Simulation summary

We ran r2SCAN, for the best-conducting or the mean polarisation on CaCu6Ge2 (P4/mmm) (remark: above a zero of ε1 at 3.20 eV that is too damped to count) and found that its energy of the lowest plasmon for the best-conducting or the mean polarisation is 14.64 eV. When TiMgN2 (R-3m) is calculated with r2SCAN+rVV10, the formation energy is -1.65 eV per atom. We ran DFT (LDA) on Mg3SeS2 (P-3m1) and found that its reflectance at 58.4 nm by TDDFT is 6.1 %, its reflectance at 30.4 nm by TDDFT is 0.11 %, its depth of absorption at 58.4 nm by TDDFT is 26.3 nm and its depth of absorption at 30.4 nm by TDDFT is 618.6 nm. When InY5Te4 (I4/m) is calculated with r2SCAN+rVV10, with independent particles, the film's extinction coefficient k at 193 nm is 2.05 and the film's refractive index n at 193 nm is 1.87. When AlSiTe (R-3m) is calculated with r2SCAN's bands fitted to HSE06's (with spin-orbit coupling), the band gap of the bands used, in HSE06 with spin-orbit coupling is 1.44 eV. When Cd2SeS (R3m) is calculated with derived from AMSET without the carriers' screening of phonons (r2SCAN's bands fitted to HSE06's, with spin-orbit coupling), and from the phonons' Boltzmann equation (r2SCAN+rVV10), the peak figure of merit with electrons at 900 K for the lattice scaled from 300 K is 0.278. When In4Pt3 (R-3m) is calculated with DFT-r2SCAN, the density is 12.71 g/cm³, the energy above competing phases is 82 meV/atom, the cohesive energy is 4.34 eV/atom and the states at Fermi level is 0.33 per eV per atom. When the (40-1) face of Zn2TeS (Cm) is calculated with r2SCAN+rVV10 (remark: may be polar), the surface energy is 0.58 J/m².